Compound; Space group; Case; Functional; Remark; Result
YNbAl4; F-43m; -; DFT-r2SCAN; without LO-TO splitting; maximum zone-center phonon frequency (no LO-TO splitting) 474 cm^-1
VRu2Zn; P4/mmm, #123; pressurized to 4 GPa; PBEsol+SOC; -; "D(E) averaged from about 0.2 eV below to about 0.2 eV above E_F 0.681 states/eV per atom; mean carrier speed at the Fermi energy 3.420 10⁵ m/s"
SnBrI3; P21, #4; -; HSE06+D3(BJ); -; mean atomic volume 41.6 Å3/atom
In3Al2P3As2; Imm2, #44; -; r²SCANh; -; mean atomic volume 24.3 Å3/atom
LaScNi2Al2; P-3m1; -; DFT-PBEsol; -; "(ρλ)_ab 15.92 10⁻¹⁶ Ω m²; ρλ along the c-axis 19.66 10⁻¹⁶ Ω m²; Poisson's ratio (Hill) 0.402"
SrAu4ZnIn; I-4m2, #119; -; DFT-PBEsol; without LO-TO splitting; maximum zone-center phonon frequency (no LO-TO splitting) 201 cm^-1
Ta4Mo3; R-3m; -; MACE-MPA-0 (machine-learned potential); -; mean atomic volume 16.9 Å3/atom
RbNaZnO2; I4mm; -; DFT (LDA); doubtful; hole effective mass (harmonic mean over directions) 1.640 mₑ
BaN2; I4/mmm, #139; -; GAM; -; "(ρλ)_ab 16.55 10⁻¹⁶ Ω m²; ρλ along the c-axis 7.663 10⁻¹⁶ Ω m²"
Cu2ZnSiS2Te2; C2, #5; -; DFT-HSE06; -; formation energy per atom -0.47 eV/atom
Ag2InAlS2Se2; C2; -; PET-OMat-S (machine-learned potential); -; "G_H 16.73 GPa; Young's modulus E in the Hill approximation 45.24 GPa; Poisson's ratio (Hill) 0.352; speed of sound (longitudinal, polycrystalline) 3.914 km/s; polycrystalline shear wave velocity 1.869 km/s; Debye temperature Θ_D from the average sound velocity 213.7 K"
In2PSb; R3m, #160; pressurized to 1.5 GPa; DFT-r2SCAN; -; volume change -2.651 %
ZnC4H4S4; C2, #5; -; DFT-r2SCAN; -; static relative permittivity 4.5
AlInN2; Pmc21, #26; -; DFT-r2SCAN; -; "crystal density 5.519 g/cm3; mean nearest-neighbor separation 1.956 Å; a 3.294 Å; unit-cell edge length b 5.773 Å; c-axis length 5.374 Å; mean In-site bond distance (CN = 4) 2.156 Å"
LaIn2SbTe6; Pm, #6; -; r²SCAN+rVV10; -; mean La-site bond distance (CN = 6) 3.199 Å
SrBr3; P-1, #2; -; DFT-r2SCAN; -; "a 5.716 Å; unit-cell edge length b 7.130 Å; c-axis length 8.142 Å; crystal density 3.771 g/cm3; mean nearest-neighbor separation 2.880 Å"